First-principles data

HSE06 on r2SCAN geometries run on amorphous gallium-zinc oxide (1:1 Ga:Zn), O atom (bonded to 2 Ga and 2 Zn; to 1 Ga and 2 Zn without the defect; 3.81 Å from the defect) at interstitial H (charge -1; as a hydroxyl; nearest metals Zn at 2.2 Å, Zn at 2.4 Å, Ga at 2.5 Å, Ga at 3.0 Å and Ga at 3.0 Å) (remark: such values missed their lab check; a learned potential made the glass; metals trap two of the electrons; includes a lasting rearrangement of the glass) finished: C_Q (e²qQ/h) of ¹⁷O = -2.04 MHz
HSE06 on r2SCAN geometries run on non-crystalline In–Ga–Zn oxide with [In]:[Ga]:[Zn] = 3:2:1, O atom (bonded to 1 In and 2 Ga; 2.78 Å from the defect) at interstitial H (charge -1; as H on metal; nearest metals Ga at 1.5 Å, In at 2.3 Å, Ga at 3.4 Å, Ga at 3.7 Å and Zn at 3.8 Å) (remark: such values missed their lab check; a learned potential made the glass; usually not the lowest form at this charge; includes a lasting rearrangement of the glass) finished: C_Q (e²qQ/h) of ¹⁷O = 4.39 MHz
r2SCAN run on amorphous indium-gallium oxide (1:2 In:Ga), O atom (bonded to 2 In and 1 Ga; 2.77 Å from the defect) at an O vacancy holding one H (charge -1; as H on metal; the missing O was bonded to 2 In and 1 Ga; nearest metals Ga at 1.6 Å, In at 2.4 Å, In at 2.5 Å, Ga at 3.2 Å and Ga at 3.4 Å) (remark: such values missed their lab check; a learned potential made the glass; metals trap two of the electrons, and in HSE06 such forms are almost never as stable as charge +1; includes a lasting rearrangement of the glass) finished: C_Q (e²qQ/h) of ¹⁷O = 5.16 MHz, EFG asymmetry parameter η = 0.73
HSE06 on r2SCAN geometries run on amorphous indium-zinc oxide (1:3 In:Zn), O atom (neighbours Zn at 1.92 Å (which has 4 O), Zn at 1.93 Å (4 O), Zn at 1.97 Å (4 O), Zn at 1.97 Å (3 O); 2.5 Å from the defect) at an O vacancy with one H 2.4 Å away (charge -1; as H on metal; the missing O was bonded to 1 In and 3 Zn; the metals nearest to the vacant site are In at 1.7 Å, Zn at 1.8 Å, Zn at 2.0 Å, Zn at 2.3 Å and In at 3.3 Å) (remark: such values missed their lab check; a learned potential made the glass; it may ionize in a larger cell; metals trap two of the electrons, and in HSE06 such forms are almost never as stable as charge +1) finished: C_Q (e²qQ/h) of ¹⁷O = -1.11 MHz, EFG asymmetry parameter η = 0.21
LAK on r2SCAN geometries run on amorphous indium-gallium oxide (2:1 In:Ga), O atom (bonded to 4 In; 3.03 Å from the defect) at an O vacancy with one H 4.3 Å away (charge -1; as H on metal; the missing O was bonded to 2 In and 1 Ga; the metals nearest to the vacant site are In at 1.8 Å, In at 2.0 Å, In at 2.2 Å, In at 2.3 Å and In at 3.8 Å) (remark: such values missed their lab check; a learned potential made the glass; it may ionize in a larger cell; metals trap two of the electrons, and in HSE06 such forms are almost never as stable as charge +1) finished: C_Q (e²qQ/h) of ¹⁷O = 1.63 MHz
HSE06 on r2SCAN geometries run on non-crystalline In–Ga–Zn oxide with [In]:[Ga]:[Zn] = 1:1:4, O atom (bonded to 1 In and 3 Zn; 3.66 Å from the defect) at interstitial H (charge +1; as a hydroxyl; nearest metals Zn at 2.4 Å, Zn at 2.4 Å, Zn at 2.5 Å, Zn at 2.7 Å and In at 2.7 Å) (remark: such values missed their lab check; a learned potential made the glass) finished: C_Q (e²qQ/h) of ¹⁷O = -2.26 MHz
r2SCAN run on amorphous Ga-Zn oxide (Ga:Zn = 1:5), O atom (bonded to 1 Ga and 2 Zn; 3.24 Å from the defect) at an O vacancy (charge +2; the missing O was bonded to 1 Ga and 2 Zn; nearest metals Zn at 2.0 Å, Zn at 2.7 Å, Ga at 2.7 Å, Zn at 2.8 Å and Zn at 3.0 Å) (remark: such values missed their lab check; a learned potential made the glass; includes a lasting rearrangement of the glass; the sign means little, as η is near 1) finished: C_Q (e²qQ/h) of ¹⁷O = -3.82 MHz, EFG asymmetry parameter η = 0.91
r2SCAN with semicore states run on amorphous In2O3, O atom (bonded to 4 In at 2.09 to 2.38 Å), defect-free, quenched sample 6 (remark: such values missed their lab check; a learned potential made the glass) finished: C_Q (e²qQ/h) of ¹⁷O = 2.66 MHz
LAK on r2SCAN geometries run on amorphous indium-gallium oxide (1:5 In:Ga), O atom (neighbours Ga at 1.85 Å (which has 4 O), Ga at 1.88 Å (4 O), Ga at 1.97 Å (4 O); 2.48 Å from the defect) at an O vacancy (charge +2; the missing O was bonded to 4 Ga; nearest metals Ga at 2.1 Å, Ga at 2.3 Å, Ga at 2.4 Å, Ga at 2.7 Å and Ga at 3.1 Å) (remark: such values missed their lab check; a learned potential made the glass; includes a lasting rearrangement of the glass) finished: C_Q (e²qQ/h) of ¹⁷O = 6.38 MHz, EFG asymmetry parameter η = 0.24
r2SCAN run on non-crystalline In–Ga–Zn oxide with [In]:[Ga]:[Zn] = 1:3:2, O atom (neighbours Ga at 1.86 Å (which has 4 O), Ga at 1.92 Å (4 O), In at 2.12 Å (5 O); 2.67 Å from the defect) at an O vacancy holding one H (charge +1; as H on metal; the missing O was bonded to 2 In, 1 Ga and 1 Zn; nearest metals In at 2.0 Å, Zn at 2.1 Å, In at 2.4 Å, Ga at 3.0 Å and Ga at 3.3 Å) (remark: such values missed their lab check; a learned potential made the glass) finished: C_Q (e²qQ/h) of ¹⁷O = 4.41 MHz, EFG asymmetry parameter η = 0.29
LAK on r2SCAN geometries run on non-crystalline In–Ga–Zn oxide with [In]:[Ga]:[Zn] = 2:3:1, O atom (bonded to 2 In and 1 Ga at 1.86 to 2.15 Å), defect-free, quenched sample 6 (remark: such values missed their lab check; a learned potential made the glass) finished: C_Q (e²qQ/h) of ¹⁷O = 4.33 MHz
LAK on r2SCAN geometries run on amorphous indium-gallium oxide (1:1 In:Ga), O atom (bonded to 3 Ga; 3.83 Å from the defect) at an O vacancy holding one H (charge -1; as H on metal; the missing O was bonded to 1 In and 2 Ga; nearest metals Ga at 2.0 Å, Ga at 2.2 Å, In at 2.3 Å, In at 2.8 Å and In at 3.5 Å) (remark: such values missed their lab check; a learned potential made the glass; metals trap two of the electrons, and in HSE06 such forms are almost never as stable as charge +1; includes a lasting rearrangement of the glass) finished: C_Q (e²qQ/h) of ¹⁷O = 3.81 MHz